compound & space group & case & functional & remark & valence band maximum below the vacuum level [eV] \\
\hline
Pt$_2$MnSe$_6$ & - & neutral selenium on the platinum site in a sheet, 27-atom cell & mBEEF & - & 5.84 \\
Cu2ZrSSeTe & C2/m & (001) surface, 21.1 Å film & HSEsol & - & 4.66 \\
CoC$_4$N$_2$H$_4$Cl$_2$ & Cmmm & sheet, 1 layer & rVV10 & doubtful & 4.62 \\
(100) Al$_4$GaAs$_4$Sb surface & I-4m2 & 8.2 Å film & r2SCAN+rVV10 & - & 5.22 \\
alpha-UO3 & P-3m1 & (10-10) surface, 9.8 Å film & r2SCAN & - & 7.63 \\
CaHOAt & C2/m & (010) surface, 10.4 Å film & HSE06 & - & 6.10 \\
(11-20) CdMgTe$_2$ surface & R3m & 6.9 Å film & HSE06 & - & 5.95 \\
(001) MgCa$_2$O$_3$ surface & Immm & 9.8 Å film & r2SCAN+D3(BJ) & - & 3.42 \\